Simulation summary

Compound & Symmetry & Case & Method & Remark & Substitution energy [eV] \\
\hline
CuSiO3 & Pmma & Ca substituting for Cu, 1 in 8 & r2SCAN+D3(BJ) & not the ground state & -5.01 \\
WPd4Au & Pmmm & Ni substituting for Pd (next to 4 Au, 7 Pd and 1 W), 1 in 24 & SevenNet-l3i5 (machine-learned potential) & - & 0.18 \\
corundum-type In2S3 & - & As substitutional on In (As_In), 1 in 12 & N12 & - & 1.43 \\
D022 VPt3 & I4/mmm & Sb substituting for V, 1 in 8 & HSE & doubtful: it includes the strain energy of another functional's geometry & 1.57 \\